{"compound": "α-cristobalite SiO₂(101) surface with 4.9 single silanol groups per nm²", "system": "band of the wag of CH2 bonded to C and Zn (mixed with the rock of CH3 bonded to C; one mode per cell) at the reacting site after the step Hf-O-H* + ZnEt2 → Hf-O-ZnEt* + C2H6 (earlier: HfCl4 binds at O-H and loses Cl as HCl, then H2O replaces the grafted group's Cl with OH, releasing HCl (three times)), 1.6 nm² cell", "method": "r2SCAN+rVV10", "remark": "the product may have lower forms", "assigned motion's contribution to the vibrational band [%]": 53}